{"compound": "amorphous indium gallium zinc oxide with an atomic ratio of In:Ga:Zn = 3:1:1", "system": "O atom (neighbours Zn at 1.96 Å (which has 4 O), In at 2.13 Å (6 O), In at 2.13 Å (6 O), In at 2.18 Å (6 O)), melt-quench model no. 6, without defects, 1 eV smearing, energy calibration from the experimental ZnO peak position", "method": "r2SCAN with a full core hole", "remark": "such values missed their lab check; a learned potential made the glass", "O K-edge XANES onset energy at σ = 0.25 Mb [eV]": 532.00, "E_centroid (O K-edge XAS, 528–548 eV) [eV]": 538.53, "O K-edge XAS peak position (1st of 2 peaks) [eV]": 533.7, "energy of the 2nd of 2 maxima in the oxygen K-edge X-ray absorption spectrum [eV]": 538.4}
{"compound": "amorphous In-Ga oxide (In:Ga = 1:5)", "system": "O atom (neighbours Ga at 1.85 Å (which has 4 O), Ga at 1.99 Å (5 O), In at 2.25 Å (6 O)), defect-free, quenched sample 4, 1 eV broadening, energy scale calibrated to ZnO's measured peak", "method": "r2SCAN with half a core hole", "remark": "such values missed their lab check; a learned potential made the glass", "O K-edge XANES onset energy at σ = 0.25 Mb [eV]": 531.79, "E_centroid (O K-edge XAS, 528–548 eV) [eV]": 538.98, "O K-edge XAS peak position (1st of 4 peaks) [eV]": 534.2, "energy of the 2nd of 4 maxima in the oxygen K-edge X-ray absorption spectrum [eV]": 536.3, "oxygen K-edge NEXAFS peak position (3rd peak out of 4) [eV]": 539.8, "energy of the 4th of 4 peaks in the oxygen K-edge X-ray absorption spectrum [eV]": 545.3}